NiAl$_5$(11$\bar{2}$0) surface (space group P$\bar{3}$m1), 7.0-Å-thick slab
functional: r2SCAN
remark: doubtful
density of states within about 0.2 eV of the Fermi level: 0.385 states/eV per atom

Mn2Fe (space group C2/m), (100) surface, 17.3 Å film
functional: HISS
density of states within about 0.2 eV of the Fermi level: 0.607 states/eV per atom

MgNi5 (space group Cmmm), (100) surface, 10.7 Å film
functional: WC
density of states within about 0.2 eV of the Fermi level: 1.438 states/eV per atom
spin polarisation near the Fermi level: -69.05 %
largest spin moment on one atom: 0.641 μB

MoSiC2 (space group R3m)
functional: r2SCAN
density of states within about 0.2 eV of the Fermi level: 0.357 states/eV per atom
mean Fermi velocity: 3.172 10⁵ m/s

MgRu$_2$Ge$_2$(100) surface (space group I4/mmm), 8.4-Å-thick slab
functional: PBEsol
density of states within about 0.2 eV of the Fermi level: 0.585 states/eV per atom

Hf3Rh2CuGaAl2 (space group Amm2), (010) surface, 6.2 Å film
functional: LDA
remark: doubtful
density of states within about 0.2 eV of the Fermi level: 0.885 states/eV per atom

Zr$_2$AlC(11$\bar{2}$0) surface (space group R$\bar{3}$m), 4.9-Å-thick slab
functional: HSE06
density of states within about 0.2 eV of the Fermi level: 0.540 states/eV per atom

PdFeOTe (space group P4/nmm)
functional: PBEsol+SOC
density of states within about 0.2 eV of the Fermi level: 0.741 states/eV per atom
largest spin moment on one atom: 2.863 μB
largest orbital moment on one atom, in size: 0.034 μB

ordered W$_{0.5}$Mo$_{0.5}$(100) surface (space group P4/nmm), 4.4-Å-thick slab
functional: r2SCAN+SOC
remark: doubtful
density of states within about 0.2 eV of the Fermi level: 0.869 states/eV per atom

Au$_3$InSb$_2$(110) surface (space group I4/mmm), 8.4-Å-thick slab
functional: SOGGA
remark: doubtful
density of states within about 0.2 eV of the Fermi level: 0.428 states/eV per atom

CaZn2GaAl, (100) film, about 10 Å thick ({100} on the underlying tetragonal axes), with In for the outermost Al
functional: HSE06
remark: doubtful
density of states within about 0.2 eV of the Fermi level: 0.318 states/eV per atom

Mg$_2$Pd$_2$Ga$_3$, (001)-oriented film, around 12 Å in thickness, indices relative to the ordered structure's axes, outermost Ga exchanged for Al
functional: r2SCAN
density of states within about 0.2 eV of the Fermi level: 0.323 states/eV per atom

Ba2Au6AgZn (space group C2/m)
functional: HSE06
density of states within about 0.2 eV of the Fermi level: 0.300 states/eV per atom

anticotunnite Mg$_2$Si(010) surface, 8.3-Å-thick slab
functional: LDA
density of states within about 0.2 eV of the Fermi level: 0.109 states/eV per atom

La$_3$PtCu(010) surface (space group C2/m), 6.1-Å-thick slab
functional: r2SCAN
density of states within about 0.2 eV of the Fermi level: 1.036 states/eV per atom

Ta$_8$Nb$_5$(100) surface (space group P$\bar{1}$), 15.7-Å-thick slab
functional: HSE03
density of states within about 0.2 eV of the Fermi level: 1.070 states/eV per atom